DFT results

According to ωB97M-V/SMD//B3LYP-D4 with no outer waters, [Al(CHO2)(H2O)5]2+ in water (octahedral, singlet, ligand bound by 1 carboxyl O; ligand, in any protonation state: formate) has a Wiberg bond order from Al to the ligand's carboxyl O of 0.45, a lowest Wiberg bond order from Al to water of 0.36 and a highest Wiberg bond order from Al to water of 0.39.
At the ωB97M-V/SMD//B3LYP-D4 with no outer waters level, [Al(C5H9NO2)(OH)(H2O)4]2+ in water (octahedral, singlet, ligand bound by 1 carboxyl O, protonated at amine N; ligand, in any protonation state: L-prolinate) shows a Wiberg bond order from Al to the ligand's carboxyl O of 0.40, a Wiberg bond order from Al to hydroxide of 0.59, a lowest Wiberg bond order from Al to water of 0.33 and a highest Wiberg bond order from Al to water of 0.35.